Computed values

| Crystal | Space group | Functional | Remark | Enthalpy of formation [eV atom⁻¹] |
|---|---|---|---|---|
| Hf1 Mg1 Pd1 Zr1 | P4mm | HSE | doubtful: it includes the strain energy of another functional's geometry | -0.47 |
| As3 Bi4 Ga2 In5 | R3m | PET-MAD-S 1.6 (machine-learned potential) | - | -0.14 |